Calculated properties

Within TASK on r2SCAN geometries, zinc-blende SiC (3C, F-43m) with 3.12% V substitution on the C sublattice (1.5×10²¹ dopants/cm³) (periodic array of neutral dopants, at the undoped r2SCAN lattice, site symmetry 3m, no spin-orbit coupling) (remark: not checked against measurements; the valence band edge is ill-defined) is found to have a minority-channel V d-level centroid in the conduction band, E − E_VBM of 4.01 eV, an E − EV at the bottom of the minority-spin V d conduction-band level of 2.30 eV, a top of the minority-spin-channel V d band inside the conduction band, referenced to the VBM of 5.86 eV, a filling fraction of the minority-spin V d level resonant with the conduction band of 0.0 % and an on-site V contribution to the minority-channel V d state in the conduction band of 37 %.